{"compound": "α-AlF3(01-12) at its fivefold site", "system": "reaction AlCl2* + F* + SiCl4(g) → AlCl3* + SiFCl3(g) at a top Al atom (originally bonded to 5 F), 1.92 nm² cell", "method": "RPBE//r²SCAN+rVV10", "remark": "not checked against measurements; a state may be metastable", "ΔE_uptake of the ligand [eV]": 0.22}
{"compound": "InF3 (01-12) surface", "system": "reaction In(C2H5)* + F* + C2H6(g) → In(C2H5)2* + HF(g) at a top In atom (originally bonded to 6 F), 1.17 nm² supercell", "method": "HSE06-D3(BJ)//r²SCAN+rVV10", "remark": "not checked against measurements; a state may be metastable", "ΔE_uptake of the ligand [eV]": 2.02}
{"compound": "unmodified α-Al2O3(0001) surface", "system": "reaction Al(CF3COO)2* + CF3COOH(g) → Al(CF3COO)3* + H* (on O) at a top Al atom (originally bonded to 3 O), 1.37 nm² supercell", "method": "HSE06-D3(BJ)//r²SCAN+rVV10", "remark": "not checked against measurements; a state may be metastable", "ΔE_uptake of the ligand [eV]": -2.16}
{"compound": "HfF4(100) with one added HfF4 unit", "system": "reaction Hf(CH3)2* + F* + Al(CH3)3(g) → Hf(CH3)3* + AlF(CH3)2(g) at the added Hf atom (originally bonded to 6 F), 1.52 nm² cell", "method": "r²SCAN+rVV10", "remark": "not checked against measurements", "ΔE_uptake of the ligand [eV]": 0.56}
{"compound": "HfF4 (100) surface", "system": "reaction Hf* + F* + Ga(NMe2)3(g) → Hf(NMe2)* + GaF(NMe2)2(g) at a top Hf atom (originally bonded to 6 F), 1.52 nm² supercell", "method": "rev-vdW-DF2//r²SCAN+rVV10", "remark": "not checked against measurements", "ΔE_uptake of the ligand [eV]": 0.01}
{"compound": "fluorinated wz-ZnO(10-10), 11.9 F nm⁻²", "system": "reaction Zn(CH3)* + F* + Al(CH3)3(g) → Zn(CH3)2* + AlF(CH3)2(g) at a top Zn atom (originally bonded to 4 F and 1 O), 1.34 nm² supercell", "method": "HSE06-D3(BJ)//r²SCAN+rVV10", "remark": "not checked against measurements; a state may be metastable; the surface is metastable, as it has a lower form", "ΔE_uptake of the ligand [eV]": -0.38}
{"compound": "chlorinated monoclinic HfO2(-111), with 9.2 Cl per nm²", "system": "reaction Hf* + NH3(g) → Hf(NH3)* at a top Hf atom (originally bonded to 4 O and 3 Cl), 1.31 nm² cell", "method": "HSE06-D3(BJ)//r²SCAN+rVV10", "remark": "not checked against measurements; includes the strain of a crowded layer; may include a rearrangement of the surface", "ΔE_uptake of the ligand [eV]": -1.35}
{"compound": "fluorinated m-ZrO2(-111) with 18.0 F/nm²", "system": "reaction Zr(NMe2)* + F* + HNMe2(g) → Zr(NMe2)2* + HF(g) at a top Zr atom (originally bonded to already come out onto the surface, 6.4 Å from its site, and has 6 F), reconstructed surface, 1.33 nm² cell", "method": "rev-vdW-DF2//r²SCAN+rVV10", "remark": "not checked against measurements; includes a rearrangement of the surface; the surface has many rebuilt forms, and lower ones may exist; the surface is metastable, as it has a lower form", "ΔE_uptake of the ligand [eV]": 0.92}
{"compound": "FeCl2 (10-14) surface", "system": "reaction Fe(acac)* + Cl* + Hacac(g) → Fe(acac)2* + HCl(g) at a top Fe atom (originally bonded to 5 Cl), 1.50 nm² supercell", "method": "RPBE//r²SCAN+rVV10", "remark": "not checked against measurements; its electronic state is in doubt", "ΔE_uptake of the ligand [eV]": 1.06}
{"compound": "NiCl2 (10-14) surface", "system": "reaction Ni* + THF(g) → Ni(THF)* at a top Ni atom (originally bonded to 5 Cl), 1.44 nm² supercell", "method": "r²SCAN+rVV10", "remark": "not checked against measurements", "ΔE_uptake of the ligand [eV]": -1.10}
{"compound": "CuCl2 (001) surface", "system": "reaction Cu* + Cl* + CH4(g) → Cu(CH3)* + HCl(g) at a top Cu atom (originally bonded to 4 Cl), 1.67 nm² supercell", "method": "RPBE//r²SCAN+rVV10", "remark": "not checked against measurements; a lower magnetic state may exist; a state may be metastable; an electron also moves, which the equation doesn't show; its electronic state is in doubt", "ΔE_uptake of the ligand [eV]": 1.31}
{"compound": "ScF3 (100) facet at its site of sixfold coordination", "system": "reaction Sc* + F* + Al(CH3)3(g) → Sc(CH3)* + AlF(CH3)2(g) at a top Sc atom (originally bonded to 6 F), 1.62 nm² supercell", "method": "HSE06-D3(BJ)//r²SCAN+rVV10", "remark": "not checked against measurements", "ΔE_uptake of the ligand [eV]": 0.51}